Simulation summary

formula, symmetry, case, functional, remark, result
Li3MoO3F3, R3, -, HSE06 hybrid DFT, -, V/N 10.3 Å3/atom
cubic Na₂LiRhH₆, No. 225, -, DFT-LDA, -, shear modulus (VRH average) 36.84 GPa; E_VRH 87.51 GPa; elastic constant C11 91.50 GPa; elastic constant C12 24.27 GPa; elastic constant C44 39.17 GPa; νH 0.188
tetragonal HfSe, No. 109, -, DFT (PBEsol), -, minimum optical phonon frequency ω_min at the Γ point (imaginary modes negative) 110.7 cm⁻¹
trigonal Mg₂V₄CN, No. 164, -, HSE12s, -, V/N 12.6 Å3/atom
trigonal BiGaSeO₆, No. 149, on the lattice of BiGaTeO6, HSE06+BSE, -, BSE refractive index at 589 nm 2.523
tetragonal MgPtPd₂, No. 123, -2% biaxial strain in the (001) plane, optPBE-vdW, -, V/N 15.5 Å3/atom
hexagonal Ru₃Ni, No. 187, -, DFT (PBEsol), -, formation enthalpy 0.07 eV/atom
monoclinic Ta₄Mo, No. 12, -, HSE06 hybrid DFT, doubtful: it includes the strain energy of another functional's geometry, formation enthalpy -0.06 eV/atom